First-principles data

gallium orthotantalate in C2/m, no. 12, at 300 K
functional: r2SCAN
lattice heat conductivity: 7.3 W m⁻¹ K⁻¹
lattice thermal conductivity κ_l in the absence of isotopic disorder: 7.3 W m⁻¹ K⁻¹
lattice thermal conductivity κ_L for 100 nm grains: 4.5 W m⁻¹ K⁻¹
lattice thermal diffusivity α_L: 2.9 mm²/s
C_V per unit volume: 2.47 MJ/(m³ K)
heat-capacity-weighted anharmonic linewidth (% of frequency): 2.2

F3OW in P2_12_12_1, no. 19, at 600 K
functional: r2SCAN+U
lattice heat conductivity: 1.4 W m⁻¹ K⁻¹
lattice thermal conductivity κ_l in the absence of isotopic disorder: 1.4 W m⁻¹ K⁻¹
lattice thermal conductivity κ_L for 100 nm grains: 1.3 W m⁻¹ K⁻¹
lattice thermal diffusivity α_L: 0.47 mm²/s
C_V per unit volume: 2.95 MJ/(m³ K)
heat-capacity-weighted anharmonic linewidth (% of frequency): 5.8

Mn2InTaO6 (manganese indium tantalum oxide) in R3, no. 146, at 600 K
functional: r2SCAN+U
lattice heat conductivity: 2.8 W m⁻¹ K⁻¹
lattice thermal conductivity κ_l in the absence of isotopic disorder: 2.8 W m⁻¹ K⁻¹
lattice thermal conductivity κ_L for 100 nm grains: 2.3 W m⁻¹ K⁻¹
lattice thermal diffusivity α_L: 0.87 mm²/s
C_V per unit volume: 3.26 MJ/(m³ K)
heat-capacity-weighted anharmonic linewidth (% of frequency): 6.8

hexagonal antiperovskite Ba3NSb in P6_3/mmc, no. 194, at 300 K
functional: r2SCAN+rVV10
lattice heat conductivity: 1.5 W m⁻¹ K⁻¹
lattice thermal conductivity κ_l in the absence of isotopic disorder: 1.5 W m⁻¹ K⁻¹
lattice thermal conductivity κ_L for 100 nm grains: 1.3 W m⁻¹ K⁻¹
lattice thermal diffusivity α_L: 1.2 mm²/s
C_V per unit volume: 1.22 MJ/(m³ K)
heat-capacity-weighted anharmonic linewidth (% of frequency): 4.5

AuCrF6 (gold chromium fluoride) in R-3, no. 148, at 600 K
functional: r2SCAN+U
phonon thermal conductivity along the a axis: 3.6 W m⁻¹ K⁻¹
κ_lat (b axis): 3.6 W m⁻¹ K⁻¹
lattice thermal conductivity along the c axis: 4.8 W m⁻¹ K⁻¹

Cd4ZnO5 (cadmium zinc oxide) in R3m, no. 160, at 300 K
functional: r2SCAN
phonon thermal conductivity along the a axis: 7.7 W m⁻¹ K⁻¹
κ_lat (b axis): 7.7 W m⁻¹ K⁻¹
lattice thermal conductivity along the c axis: 4.7 W m⁻¹ K⁻¹

BiMgRuO6 (bismuth magnesium ruthenium oxide) in P-31c, no. 163, at 600 K
functional: r2SCAN
phonon thermal conductivity along the a axis: 2.7 W m⁻¹ K⁻¹
κ_lat (b axis): 2.7 W m⁻¹ K⁻¹
lattice thermal conductivity along the c axis: 1.4 W m⁻¹ K⁻¹

CdBr2 in R-3m, at 300 K
functional: r2SCAN+rVV10
lattice heat conductivity: 1.8 W m⁻¹ K⁻¹
lattice thermal conductivity κ_l in the absence of isotopic disorder: 1.8 W m⁻¹ K⁻¹
lattice thermal conductivity κ_L for 100 nm grains: 1.4 W m⁻¹ K⁻¹
lattice thermal diffusivity α_L: 1.2 mm²/s
C_V per unit volume: 1.41 MJ/(m³ K)
heat-capacity-weighted anharmonic linewidth (% of frequency): 4.4